Computed values

* the reaction Al(CH3)3Cl* + MoCl4* → Al(CH3)2Cl* + Mo(CH3)Cl4* on Mo(110): harmonic transition-state theory on optB88-vdW//rev-vdW-DF2 (remark: the same calculation in rev-vdW-DF2 missed its lab check on barriers; a pose with a barely broken bond is lower; only an estimate, as no saddle converged; a reactant or product has no intact minimum) log10 of the forward reaction rate per site in s⁻¹ at unit coverages and 200 °C 13.0, log10 of the forward reaction rate per site in s⁻¹ at unit coverages and 300 °C 13.1, log10 of the forward reaction rate per site in s⁻¹ at unit coverages and 400 °C 13.1
* reaction Ru(EtCp)(dmpd)* → Ru(CH3C(CH)CHC(CH2)CH3)(EtCp)* + H* on Ru(0001) precovered with 5.0 O per nm², 1.59 nm² cell, dmpd: 2,4-dimethylpentadienyl: harmonic transition-state theory on RPBE//rev-vdW-DF2 (remark: may be too fast, as any rise to the separated fragments isn't counted; the reactant is unbound in this method, so this means little) log10 k_fwd (s⁻¹) at 200 °C -0.2, log10 k_fwd (s⁻¹) at 300 °C 2.1, log10 k_fwd (s⁻¹) at 400 °C 3.7
* reaction of adsorbed acac with adsorbed O to give adsorbed CH3C(O)CC(CH3)O and OH on Ir(111), acac: acetylacetonate: harmonic transition-state theory on r2SCAN+rVV10//rev-vdW-DF2 (remark: the same calculation in rev-vdW-DF2 missed its lab check on barriers) log10 of the forward reaction rate per site in s⁻¹ at unit coverages and 200 °C 5.1, log10 of the forward reaction rate per site in s⁻¹ at unit coverages and 300 °C 6.6, log10 of the forward reaction rate per site in s⁻¹ at unit coverages and 400 °C 7.7, log10 of the backward rate constant in site⁻¹ s⁻¹ at 300 °C and unit coverages 4.0
* reaction Rh(C2H4)2(Cp)* + O* → Rh(cyclo[CCHCHCHCH])(C2H4)2* + OH* on Rh(111): harmonic transition-state theory on RPBE//rev-vdW-DF2 log10 of the forward reaction rate per site in s⁻¹ at unit coverages and 200 °C 1.3, log10 of the forward reaction rate per site in s⁻¹ at unit coverages and 300 °C 3.4, log10 of the forward reaction rate per site in s⁻¹ at unit coverages and 400 °C 4.9, log10 of the backward rate constant in site⁻¹ s⁻¹ at 300 °C and unit coverages -2.2